Computed values

TaAu5 (space group C2/m), (100) surface, 11.9 Å film
functional: r2SCAN
electronic density of states near the Fermi level (within about 0.2 eV): 0.385 states/eV per atom

(010)-oriented ZrMoN₂ surface (space group Pnma), film 6.1 angstroms in thickness
functional: r2SCAN
electronic density of states near the Fermi level (within about 0.2 eV): 0.438 states/eV per atom